First-principles data

DFT-r2SCAN predicts that cubic Os2ScGe in Fm-3m has a mass per unit volume of 13.87 g/cm³, an atomisation energy per atom of 6.20 eV/atom and a N(EF) of 0.65 per eV per atom.
DFT-r2SCAN predicts that NaMnCrI6 in R3 has a mass per unit volume of 4.80 g/cm³, an E_compound − E_competing phases of 109 meV per atom and an atomisation energy per atom of 2.49 eV/atom.